Simulation summary

Fe3Co3S8 (space group R-3m, #166) was studied in DFT (PBE), where its lattice parameter a equals 6.512 Å, its lattice parameter c equals 16.65 Å, its density equals 4.896 g/cm³, its average nearest-neighbor distance equals 2.163 Å, its shortest S nearest-neighbour distance equals 2.114 Å and its longest S–neighbour distance in the first coordination sphere equals 2.300 Å. GaCrP (space group P-62m) (+0.8% uniaxial strain along [1-100]) was studied in DFT (PBEsol), where its lattice parameter a equals 6.378 Å, its lattice parameter c equals 3.286 Å, its density equals 6.622 g/cm³, its average nearest-neighbor distance equals 2.398 Å, its shortest Cr nearest-neighbour distance equals 2.348 Å and its longest Cr–neighbour distance in the first coordination sphere equals 2.371 Å. K2PbSnBr6 (space group P4/mmm, #123) (under 2 GPa) was studied in DFT (PBE), where its lattice parameter a equals 5.757 Å, its lattice parameter c equals 11.51 Å, its density equals 3.848 g/cm³, its average nearest-neighbor distance equals 3.096 Å, its shortest Sn nearest-neighbour distance equals 2.840 Å and its longest Sn–neighbour distance in the first coordination sphere equals 2.878 Å. SiSn (space group F-43m, #216) (-1% uniaxial deformation along [111]) was studied in DFT (PBE), where its lattice parameter a equals 6.056 Å, its density equals 4.391 g/cm³, its average nearest-neighbor distance equals 2.613 Å, its shortest Si nearest-neighbour distance equals 2.613 Å, its longest Si–neighbour distance in the first coordination sphere equals 2.625 Å and its strain averaged over the two transverse directions equals 0.181 %. GeSi3 (space group Pmm2) (at 3 GPa) was studied in DFT (PBEsol), where its lattice parameter a equals 3.850 Å, its lattice constant b equals 11.55 Å, its lattice parameter c equals 5.428 Å, its density equals 3.237 g/cm³, its average nearest-neighbor distance equals 2.342 Å and its shortest Si nearest-neighbour distance equals 2.327 Å. Fe2PtBC (space group Cmcm, #63) was studied in DFT (PBE), where its lattice parameter a equals 2.761 Å, its lattice constant b equals 11.44 Å and its lattice parameter c equals 12.50 Å. RuCo2Cu (space group Imm2, #44) (-3% uniaxial deformation along [010]) was studied in DFT (PBEsol), where its lattice parameter a equals 2.571 Å, its lattice constant b equals 7.896 Å, its lattice parameter c equals 4.439 Å, its density equals 10.41 g/cm³, its average nearest-neighbor distance equals 2.466 Å and its shortest Co nearest-neighbour distance equals 2.465 Å. Bi2Sb2Se3Te3 (space group Pm, #6) (biaxial ε∥ = -1.5%, (001) plane) was studied in PBE+D3(BJ), where its lattice parameter a equals 7.176 Å, its lattice constant b equals 4.138 Å, its lattice parameter c equals 10.29 Å, its density equals 7.163 g/cm³, its average nearest-neighbor distance equals 2.900 Å and its shortest Bi nearest-neighbour distance equals 2.870 Å. Within DFT-LDA, Hf3Nb2C5 (space group R-3m, #166) (biaxial ε∥ = +0.8%, (0001) plane) is found to have a lattice parameter a of 3.220 Å, a lattice parameter c of 38.92 Å, a density of 11.13 g/cm³, an average nearest-neighbor distance of 2.260 Å, a shortest Nb nearest-neighbour distance of 2.232 Å and a longest Nb–neighbour distance in the first coordination sphere of 2.252 Å. CoNi2CuAl4 (space group Pmmm) was studied in DFT (PBEsol), where its lattice parameter a equals 2.863 Å, its lattice constant b equals 5.754 Å, its lattice parameter c equals 5.795 Å, its density equals 6.049 g/cm³ and its average nearest-neighbor distance equals 2.477 Å. Within DFT (PBEsol), Au6GaAlF12 (space group R-3m, #166) is found to have a lattice parameter a of 6.455 Å, a lattice parameter c of 23.18 Å, a density of 8.974 g/cm³, an average nearest-neighbor distance of 2.035 Å, a shortest Ga nearest-neighbour distance of 1.900 Å and a longest Ga–neighbour distance in the first coordination sphere of 1.900 Å. Within DFT (PBE), Na2TaNbO6 (space group R3) is found to have a lattice parameter a of 5.382 Å, a lattice parameter c of 15.92 Å, a density of 5.187 g/cm³, an average nearest-neighbor distance of 2.010 Å, a shortest Na nearest-neighbour distance of 2.384 Å and a longest Na–neighbour distance in the first coordination sphere of 2.527 Å. Within DFT (PBE), ZrTi3O8 (space group Cmmm, #65) is found to have a lattice parameter a of 6.625 Å, a lattice constant b of 6.684 Å, a lattice parameter c of 6.094 Å, a density of 4.465 g/cm³ and an average nearest-neighbor distance of 1.975 Å. Within DFT (PBEsol), Au3CuIn2 (space group P-6m2, #187) (under 12 GPa) is found to have a lattice parameter a of 4.540 Å, a lattice parameter c of 5.484 Å, a density of 15.00 g/cm³, an average nearest-neighbor distance of 2.641 Å and a mean distance between the Au site and its first-shell neighbors of 2.901 Å. LaPb2NbO6 (space group Amm2, #38) was studied in DFT (PBE), where its lattice parameter a equals 8.045 Å, its lattice constant b equals 6.575 Å, its lattice parameter c equals 7.062 Å, its density equals 6.599 g/cm³ and its average nearest-neighbor distance equals 2.086 Å. Within PBE+U, KCoHfF7 (space group Cmcm) is found to have a lattice parameter a of 6.569 Å, a lattice constant b of 10.74 Å and a lattice parameter c of 8.203 Å.